First-principles data

Cs₄CuAu₂Ag (space group Pmm2, No. 25) / MACE-MPA-0 (machine-learned potential) / formation energy -0.08 eV per atom
Mg₄AsPN₆ (space group Cm, No. 8) / LAK (remark: doubtful: it includes the strain energy of another functional's geometry) / formation energy -0.91 eV per atom
ScHfMo₄ (space group F4̄3m, No. 216) / TM / formation energy -0.05 eV per atom
LaLu5WO12 (space group P1) / DFT-PBEsol / formation energy -3.35 eV per atom
TaSiP (space group P4/nmm, No. 129) / r2SCAN+SOC / formation energy -0.65 eV per atom
BaPb2F6 (space group Immm) / N12 (remark: doubtful: it includes the strain energy of another functional's geometry) / formation energy -2.96 eV per atom
Rb₂OsO₂F₄ (space group C2/m, No. 12) / r2SCAN+D3(BJ)-ATM / formation energy -2.26 eV per atom
BaCaY₄O₈ (space group F4̄3m, No. 216) / DFT (LDA) (remark: doubtful: it includes the strain energy of another functional's geometry) / formation energy -3.70 eV per atom
GaB3N4 (space group Cm) / RPA@r2SCAN / formation energy -0.79 eV per atom
Ti₃Cd₂ (space group R3̄m, No. 166) / DFT (r2SCAN) / formation energy 0.06 eV per atom
RbScC₂S₅O (space group P1, No. 1) / mBEEF (remark: doubtful: it includes the strain energy of another functional's geometry) / formation energy -0.86 eV per atom
Cs2SnBrCl3I2 (space group Fmm2) / DFT-PBEsol / formation energy -1.40 eV per atom